Simulation summary

compound; symmetry; method; linear dichroism at the S 1s absorption edge [Mb]; BSE core-exciton binding energy of the first S K-edge peak [eV]
Ag₂In₂GeS₆; Cc; BSE on r2SCAN; 0.39; -0.1
LiAlSnS4; I-4; BSE on r2SCAN; 0.10; 1.6
Li₅BiS₄; Immm; BSE on r2SCAN; 0.27; 0.3
Sn4Te3S; Pmn21; BSE on r2SCAN; 0.06; -1.4
AgAlSeS; I212121; BSE on r2SCAN; 0.08; -1.0
stannite CuZn2InS4; I-42m; BSE on r2SCAN; 0.04; -2.1
HgZn₂S₃; Fdd2; BSE on r2SCAN; 0.20; -2.3
alpha-sulphur; -; BSE on r2SCAN; 0.83; 2.0
ordered CdTe₀.₂S₀.₈; I4̄m2; BSE on r2SCAN; 0.07; -1.7
NaDyS2; R-3m; BSE on r2SCAN; 0.09; -3.0
AgHg₂GaS₄; I4̄2m; BSE on r2SCAN; 0.05; -1.7
ordered TlSe₀.₅S₀.₅; Fmmm; BSE on r2SCAN; 0.46; 0.1
Sc2SeS2; Immm; BSE on r2SCAN; 0.13; -1.5
Na₂SiOS₂; Cmc2₁; BSE on r2SCAN; 0.25; -0.5
Li2SiOS2; Cmc21; BSE on r2SCAN; 0.25; 1.8
ordered GeTe₀.₇₅S₀.₂₅; Pmn2₁; BSE on r2SCAN; 0.11; -1.1
ordered CdSe₀.₅S₀.₅; P3m1; BSE on r2SCAN; 0.05; -1.4